Calculated properties

We ran DFT (r2SCAN) on orthorhombic molybdenum tungsten hydride (MoW2H3) (#63) and found that its density of states within about 0.4 eV of the Fermi level is 0.383 states/eV per atom, its highest zone-centre vibration of the computed cell is 1064 cm⁻¹ and its energy of mixing from WH and MoH in the P63/mmc structure is -1.088 meV/atom.
We ran BEEF-vdW on Hf2MoC3 (C2/m) and found that its density of states within about 0.4 eV of the Fermi level is 0.250 states/eV per atom.
We ran hybrid DFT (HSE06) on monoclinic Ge4Si3C (#6) and found that its density of states within about 0.4 eV of the Fermi level is 0.071 states/eV per atom.
We ran vdW-DF3-opt1 on tetragonal Nb2Cu intermetallic (#129) and found that its density of states within about 0.4 eV of the Fermi level is 0.774 states/eV per atom.
We ran HSE12 on hexagonal titanium nitride (TiN) (#194) and found that its density of states within about 0.4 eV of the Fermi level is 0.197 states/eV per atom.
When tetragonal ZrTiCl4F2 (#139) is calculated with DFT (LDA), the density of states within about 0.4 eV of the Fermi level is 0.538 states/eV per atom, the spin polarisation near the Fermi level is 53.98 % and the largest spin moment on one atom is 1.078 μB.
When monoclinic yttrium scandium oxide (Y3Sc5O4) (#5) is calculated with hybrid DFT (HSE06), the density of states within about 0.4 eV of the Fermi level is 0.404 states/eV per atom.
We ran OFR2 on orthorhombic MnIrPtAu intermetallic (#47) and found that its density of states within about 0.4 eV of the Fermi level is 0.878 states/eV per atom and its largest spin moment on one atom is 3.814 μB.
We ran SCAN+rVV10 on orthorhombic CoSnPb intermetallic (#46) and found that its density of states within about 0.4 eV of the Fermi level is 0.624 states/eV per atom.
We ran rev-vdW-DF2 on tetragonal YLu3Zn2In2 intermetallic (#107) and found that its density of states within about 0.4 eV of the Fermi level is 0.636 states/eV per atom.
We ran hybrid DFT (HSE06) on trigonal In2Al4N5P (#156) (on the lattice of Ga2Al4N5P) and found that its density of states within about 0.4 eV of the Fermi level is 0.036 states/eV per atom.
When orthorhombic barium bromide (Ba2Br5) (#72) is calculated with vdW-DF-cx, the density of states within about 0.4 eV of the Fermi level is 0.220 states/eV per atom.
We ran hybrid DFT (HSE06) on orthorhombic FePtNi2 intermetallic (#22) and found that its density of states within about 0.4 eV of the Fermi level is 0.287 states/eV per atom, its spin polarisation near the Fermi level is -34.71 % and its largest spin moment on one atom is 3.574 μB.
We ran rMS-RPBEl on A15 Ti3Ir (Pm-3n) and found that its density of states within about 0.4 eV of the Fermi level is 1.287 states/eV per atom.
We ran r2SCAN+SOC on monoclinic In5N2PSbAs (#8) and found that its density of states within about 0.4 eV of the Fermi level is 0.089 states/eV per atom.
When orthorhombic ScPt2Cd intermetallic (#69) is calculated with WC, the density of states within about 0.4 eV of the Fermi level is 0.364 states/eV per atom.